First-principles data

Crystal	Theory	Remark	Segregation energy from the same defect in bulk IrAl (negative if bound) [eV]
substitutional Sn–V_Al pair diffusion along the Σ3 (111)[1-10] symmetric tilt grain boundary in CsCl-type IrAl	r2SCAN	not checked against measurements	-0.41